Simulation summary

Task: estimate the SCC-DFTB (tight binding) result for a neutral silicon self-interstitial (Si_i) in diamond cubic Si (54-atom cell, from the pure elements).
Answer: ΔEf 6.44 eV